Computed values

Y4Rh9Ge5 (space group #166) by r2SCAN → Y 4d contribution to N(EF) in states per eV per Y atom 0.47, Rh 4d contribution to N(EF) in states per eV per Rh atom 0.39, Ge 4s contribution to N(EF) in states per eV per Ge atom 0.045, Ge 4p contribution to N(EF) in states per eV per Ge atom 0.29